formula; symmetry; lab value; functional; result
μ-Co₇Ta₆; -; -; DFT-PBE; "calculated density 13.95 g/cm^3; energy relative to competing phases 3 meV per atom; cohesive energy (E_coh) 6.71 eV per atom; density of states at the Fermi energy 1.05 per eV per atom"
LuNi2Al3; P6/mmm; -; DFT-PBE; "calculated density 6.62 g/cm^3; energy relative to competing phases 2 meV per atom; cohesive energy (E_coh) 4.64 eV per atom; density of states at the Fermi energy 0.40 per eV per atom"
CuGeLi₂O₄; I4̄2m; -; DFT-r2SCAN; "calculated density 4.20 g/cm^3; energy relative to competing phases 63 meV per atom; cohesive energy (E_coh) 4.52 eV per atom"
K2LiTlCl6; Fm-3m; -; DFT-r2SCAN; "calculated density 3.13 g/cm^3; energy relative to competing phases 33 meV per atom; cohesive energy (E_coh) 2.98 eV per atom"
TlMn2ScSe4; P-3m1; -; DFT-r2SCAN; "calculated density 5.45 g/cm^3; energy relative to competing phases 23 meV per atom; cohesive energy (E_coh) 4.01 eV per atom"
NaYZnF6; R3; -; DFT-PBE; "calculated density 3.47 g/cm^3; energy relative to competing phases 53 meV per atom; cohesive energy (E_coh) 4.65 eV per atom"
Ag₉Sr₂Zn₈; R3̄m; -; DFT-r2SCAN; "calculated density 7.88 g/cm^3; energy relative to competing phases 45 meV per atom; cohesive energy (E_coh) 2.30 eV per atom; density of states at the Fermi energy 0.30 per eV per atom"
CoF3; R-3c; density 3.88 g/cm³ (hexagonal), cohesive energy 3.77 eV per atom (heats of formation); r²SCAN+rVV10; "calculated density 4.20 g/cm^3; energy relative to competing phases -127 meV per atom; cohesive energy (E_coh) 4.09 eV per atom"
AgCl₂InO; Pmmn; -; r²SCAN+rVV10; "calculated density 5.13 g/cm^3; energy relative to competing phases 17 meV per atom; cohesive energy (E_coh) 3.54 eV per atom"
As₃Cd₄Cs; R3̄m; -; r²SCAN+rVV10; "calculated density 6.05 g/cm^3; cohesive energy (E_coh) 2.25 eV per atom; density of states at the Fermi energy 0.013 per eV per atom"
Cs₄EuSi₂Te₆; P1; -; DFT-PBE; "calculated density 4.39 g/cm^3; energy relative to competing phases 23 meV per atom; cohesive energy (E_coh) 3.06 eV per atom"
Ba₂HfO₆Th; R3̄; -; DFT-r2SCAN; "calculated density 7.90 g/cm^3; energy relative to competing phases 38 meV per atom; cohesive energy (E_coh) 6.96 eV per atom"